Simulation summary

PBEsol ΔSCF on r²SCAN+rVV10 geometries run on unpassivated silicon (100) in the p(2×2) tilted-dimer structure, F atom (in C2F3O2; bonded to C; one of 3 alike) of reacted CF3COOH (split into C2F3O2 (on Si) and H (on Si)), adsorbate coverage of 0.85 per nm² (remark: other products may be lower) finished: F 1s binding energy (referenced to the vacuum level of the adsorbate-free surface, calibrated to one measured line) = 692.43 eV
PBEsol ΔSCF on r²SCAN+rVV10 geometries run on Si₃N₄(0001) (β phase, NH₂: 6.0 nm⁻², NH: 6.0 nm⁻²), F atom (in F5Mo; bonded to Mo; F-Mo 1.91 Å) of the adsorbed product of the step N-H* + MoF6 → N-MoF5* + HF, adsorbate coverage of 0.67 per nm² (remark: its lab check passed, but had no case like this; the product may have lower forms; less sure, as electrons probably drifted into a level that the hole pulls down) finished: F 1s binding energy (referenced to the vacuum level of the adsorbate-free surface, calibrated to one measured line) = 686.83 eV
HSE06 ΔSCF on r²SCAN+rVV10 geometries run on CH₃-terminated amorphous SiO₂ (4.1 Si-CH₃ nm⁻²), F atom (bonded to C of the surface) of reacted XeF2 (split into Xe (with no bond to the surface), CH3F (with CH3 from the slab, with no bond to the surface) and F (on Si)), adsorbate coverage of 0.69 per nm² (remark: its lab check passed, but had no case like this; one small patch, and a learned potential made the glass; other products may be lower) finished: F 1s binding energy (referenced to the vacuum level of the adsorbate-free surface, calibrated to one measured line) = 691.30 eV
r²SCAN ΔSCF on r²SCAN+rVV10 geometries run on non-crystalline HfO₂ carrying 6.7 fluorine atoms per nm² of surface, surface F atom (bonded to Hf; level with the surface's top heavy atom) (remark: its lab check passed, but had no case like this; one small patch, and a learned potential made the glass; the surface is metastable, as it has a lower form) finished: E_B(F 1s) (E_vac = 0, calibrated to one experimental line) = 690.53 eV
r²SCAN ΔSCF on r²SCAN+rVV10 geometries run on clean (0001) face of Al₂O₃ in the alpha phase, F atom (in F4W; bonded to W; one of 3 alike) of reacted WF6 (split into F4W (on Al and O) and 2 × F (on Al)), adsorbate coverage of 0.73 per nm² (remark: its lab check passed, but had no case like this; other products may be lower; less sure, as electrons probably drifted into a level that the hole pulls down) finished: F 1s binding energy (referenced to the vacuum level of the adsorbate-free surface, calibrated to one measured line) = 690.50 eV
PBEsol ΔSCF on r²SCAN+rVV10 geometries run on bare Mo(110), F atom (bonded to C, and to Mo of the surface; F-C 1.45 Å, F-surface Mo 2.34 Å; one of 2 alike) of intact adsorbed hexafluorobutadiene, coverage 0.89 per nm² (remark: its lab check passed, but had no case like this; at best metastable, as a reacted form is lower) finished: F 1s XPS peak position on a Fermi-referenced binding-energy scale calibrated with one measured line = 685.88 eV